Simulation summary

[r2SCAN] NiCu3 in C2/m, no. 12, neutral O interstitial, 32-atom simulation cell: largest shift of a host atom = 0.178 Å
[r2SCAN] Mg4Au5Al in P4/mmm, no. 123, neutral B interstitial, 40-atom simulation cell: largest shift of a host atom = 0.417 Å
[r2SCAN] ordered Sr0.5Ca0.5Y2S4 in R3m, no. 160, neutral O interstitial, 28-atom simulation cell: largest shift of a host atom = 1.613 Å
[r2SCAN] hexagonal promethium oxide, neutral interstitial Pm, 30-atom simulation cell: largest shift of a host atom = 0.274 Å
[r2SCAN] SrMg6Zn4 in P-6m2, neutral Mg interstitial, 33-atom cell: largest shift of a host atom = 1.611 Å
[r2SCAN] RbSnBi in P63mc, no. 186, neutral O interstitial, 24-atom simulation cell: largest shift of a host atom = 0.363 Å
[r2SCAN+D3(BJ)] Hf3Se4Te2 in C2/m, neutral Se interstitial, 27-atom cell: largest shift of a host atom = 2.408 Å
[r2SCAN+rVV10] ordered WSe0.5Te1.5 in P-3m1, no. 164, neutral interstitial Te, 48-atom simulation cell (remark: doubtful: a label or description may not fit the structure that was computed): largest shift of a host atom = 1.736 Å
[r2SCAN] Sn3Ge2 in I-4m2, neutral Sn interstitial, 30-atom cell: largest shift of a host atom = 1.734 Å
[r2SCAN] CsKSeF6 in P312, no. 149, neutral Li interstitial, 27-atom simulation cell: largest shift of a host atom = 0.537 Å
[r2SCAN] YScN2 in C2/m, no. 12, neutral interstitial Sc, 32-atom simulation cell: largest shift of a host atom = 0.543 Å
[r2SCAN] ordered Mg0.375Cd0.375Zn0.25S in P-4, no. 81, neutral interstitial Zn, 32-atom simulation cell: largest shift of a host atom = 0.226 Å
[PBEsol] FeNi6Zn in P4/mmm, no. 123, neutral H interstitial, 32-atom simulation cell: largest shift of a host atom = 0.047 Å
[r2SCAN] ZnAl in P4/nmm, no. 129, neutral O interstitial, 32-atom simulation cell: largest shift of a host atom = 0.137 Å
[r2SCAN] SrAu3Ge in C2/m, neutral Sr interstitial, 30-atom cell: largest shift of a host atom = 0.735 Å
[r2SCAN] Ga2NAs in Cm, neutral Ga vacancy (next to 1 N), 32-atom cell: largest shift of a host atom = 0.645 Å
[r2SCAN] TiCo2NiSi2 in Pmn21, no. 31, neutral Ni on the Ti site, 24-atom simulation cell: largest shift of a host atom = 0.166 Å
[r2SCAN] boron nitride in F-43m, no. 216, neutral F interstitial, 54-atom simulation cell: largest shift of a host atom = 0.686 Å
[r2SCAN] TiCu2Ge in P4/mmm, no. 123, neutral O interstitial, 32-atom simulation cell: largest shift of a host atom = 0.251 Å
[r2SCAN] Al3P2As in Pm, no. 6, neutral Li interstitial, 48-atom simulation cell: largest shift of a host atom = 0.067 Å
[r2SCAN] PbSn5Se6 in C2/m, no. 12, neutral Ar interstitial, 36-atom simulation cell (remark: doubtful: the cells may differ in a second way, such as a distortion that only some of them made, so their differences needn't come from the stated change): largest shift of a host atom = 2.763 Å
[r2SCAN] Sr4Ga3Ge in Pmm2, no. 25, neutral vacancy on the Ga sublattice (site 2 of 3), 32-atom simulation cell: largest shift of a host atom = 0.175 Å
[HSE06] Mg3Ga2SnO8 in Cm, no. 8, neutral interstitial Sn, 28-atom simulation cell: largest shift of a host atom = 1.279 Å
[r2SCAN] Sr2Ca2Zn3 in R-3m, neutral Ca interstitial, 28-atom cell: largest shift of a host atom = 0.254 Å
[r2SCAN] ZrRh5P in P4/mmm, no. 123, neutral H interstitial, 28-atom simulation cell: largest shift of a host atom = 0.075 Å
[r2SCAN] Ga3AlN3P in Pm, no. 6, neutral vacancy on the Ga sublattice (site 3 of 3), 32-atom simulation cell: largest shift of a host atom = 0.550 Å
[r2SCAN] Ga6As5Sb in Pmm2, neutral Ga interstitial, 24-atom cell: largest shift of a host atom = 0.190 Å
[HSE06] SrHOI in P63mc, neutral O interstitial, 32-atom cell: largest shift of a host atom = 0.684 Å
[r2SCAN] AgAl5 in P3m1, no. 156, neutral B interstitial, 48-atom simulation cell: largest shift of a host atom = 0.133 Å
[r2SCAN] Zr2TiAl3 in P63/mmc, no. 194, neutral vacancy on the Ti sublattice, 36-atom simulation cell: largest shift of a host atom = 0.096 Å
[r2SCAN] La2Rh3Zn in R-3m, no. 166, neutral H interstitial, 24-atom simulation cell: largest shift of a host atom = 0.131 Å
[r2SCAN] Y3NiCu2Al3 in P31m, no. 157, neutral interstitial Cu, 27-atom simulation cell: largest shift of a host atom = 2.311 Å